First-principles data

With DFT (r2SCAN), we obtain for PbCd4Te4Se [Imm2] a calculated VBM–CBM gap of 1.56 eV. With DFT-LDA, we obtain for SrMg2H6 [P-31m, no. 162] ((11-20) in-plane biaxial strain of -2.25%) a minimum optical phonon frequency ω_min at the Γ point (imaginary modes negative) of -97.76 cm-1. Calculations on Y6Ge2TeSe3 [C2, no. 5] with SevenNet-l3i5 (machine-learned potential) yield a cell volume per atom of 25.8 Å³/atom. Calculations on Sc3ZnAl2 [P4/mmm, no. 123] with PET-MAD-S 1.6 (machine-learned potential) yield a cell volume per atom of 19.0 Å³/atom. With TM, we obtain for La2CCl2 [P-3m1, no. 164] a hole conductivity effective mass (directional harmonic mean) of 2.092 m₀. Calculations on MgInGa4Se8 [F-43m, no. 216] with DFT (PBEsol) yield a mean density of states in a window of roughly ±0.4 eV centred on E_F of 0.194 states/eV per atom, a Hill-averaged shear modulus G_H of 12.83 GPa, an aggregate Young's modulus Y (VRH) of 35.98 GPa, a single-crystal elastic constant C11 of 65.18 GPa, a single-crystal elastic constant C12 of 58.92 GPa and a single-crystal elastic constant C44 of 29.44 GPa. Calculations on MgTiPtPd [F-43m, no. 216] with PET-OMat-S (machine-learned potential) yield a bulk modulus B of 138 GPa. With r2SCAN-L, we obtain for CaAg2Ga [R-3m, no. 166] a cell volume per atom of 21.6 Å³/atom.